DFT results

r2SCAN predicts that Mg$_{7}$Pd$_{2}$Ga$_{2}$ (#12) has an electron occupation of the 4d subshell per palladium atom of 9.6, a mean energy of the filled palladium 4d states measured from the Fermi level of -3.51 eV, an electron occupation of the 4s subshell per gallium atom of 1.6, a mean energy of the filled gallium 4s states measured from the Fermi level of -6.29 eV, an electron occupation of the 4p subshell per gallium atom of 3.2 and a mean energy of the filled gallium 4p states measured from the Fermi level of -2.74 eV.
r2SCAN+U predicts that Mn$_{5}$(SO$_{3}$)$_{2}$(SO$_{4}$)(OH)$_{4}$·2H$_{2}$O (#11) has an electron occupation of the 3d subshell per manganese atom of 5.2, a VBM-referenced center of mass of the occupied Mn 3d partial DOS of -2.53 eV, an electron occupation of the 1s subshell per hydrogen atom of 0.3, a VBM-referenced center of mass of the occupied H 1s partial DOS of -8.00 eV, an electron occupation of the 3p subshell per sulfur atom of 1.8 and a VBM-referenced center of mass of the occupied S 3p partial DOS of -6.64 eV.